DFT results

* Br2Sc in P6_3/mmc: r2SCAN+D4 bulk elastic modulus 24 GPa
* Ba3O6Tb2 in P4_2/mnm: DFT (r2SCAN) E_form -3.23 eV per atom
* Ge2Li2Mg3Se8 in P2_1/m: hybrid DFT (HSE06) theoretical minimum vertical gap between the valence and conduction bands 2.20 eV, theoretical band gap with SOC 2.08 eV
* Ba2Ru3Ga8 in C2/m: SCAN atomic volume 21.8 Å^3/atom